Computed values

| crystal | method | remark | result |
|---|---|---|---|
| body-centered cubic V(100) grown on orthorhombic InBr(010), fit 2 | r2SCAN+rVV10 | this method failed a lab check: work of separation | work of separation per unit area 1.62 J/m^2 |
| tetragonal YSi2(001) grown on cubic Ir3Ge7(100) | r2SCAN+rVV10 | - | work of separation per unit area 2.21 J/m^2; shortest nearest-neighbor distance across the interface 2.48 Å |
| Fm-3m Ag(110) on Pm-3m BaSnO3(110), fit 2 | r2SCAN+rVV10 | - | shortest nearest-neighbor distance across the interface 2.24 Å; interfacial dipole energy -0.466 eV |
| face-centered cubic Ag(110) grown on cubic CdSe(110), fit 2 | r2SCAN+rVV10 | - | shortest nearest-neighbor distance across the interface 2.57 Å; interfacial dipole energy -0.646 eV |